Simulation summary

We ran one-shot HSE06 on r²SCAN+rVV10 orbitals and geometries on an isolated slab with 3 metal-atom layers built from bulk P42/nmc ZrO2 in the (112) orientation (indexed on a 3.6 × 3.6 × 5.2 Å cell, bare, held to its symmetry) (remark: not checked against measurements; keeps its phase only while its symmetry is held) and found that its γ_surf (mean of both faces) is 1.69 J m-2 and its energy with respect to the bulk monoclinic (P21/c) phase is 1399.6 meV per cation. When a free-standing (101) film of 8 cation layers cut from polar orthorhombic (Pca21) HfO2 (polar axis c, with 4 H2O taken up on each face and 1 × (H⁺ taken off on the positive face and H⁺ added on the negative face) per 36 Å² cell) is calculated with LDA on r²SCAN+rVV10 geometries (remark: not checked against measurements), the γ_surf (mean of both faces, relative to the crystal and free H2O at 0 K) is -0.99 J m-2, the E_rel w.r.t. monoclinic P21/c bulk and H2O(g) at 0 K is -234.1 meV per cation, the E(parent bulk) − E(monoclinic P21/c bulk) is 48.6 meV per cation and the H2O adsorption energy per cell relative to the bare film (negative = favorable) is -14.546 eV. When a substrate-free Hf0.5Zr0.5O2 film 6 cation layers thick, cut parallel to the (100) plane of the monoclinic P21/c crystal (Hf and Zr in alternate planes, with 1 HF taken up on each face per 27 Å² cell) is calculated with LDA on r²SCAN+rVV10 geometries (remark: not checked against measurements), the γ_surf (mean of both faces, relative to the crystal and free HF at 0 K) is 0.45 J m-2, the E_rel w.r.t. monoclinic P21/c bulk and HF(g) at 0 K is 128.2 meV per cation and the [E(slab + n HF) − E(bare slab) − n E(HF)]/n is -2.515 eV.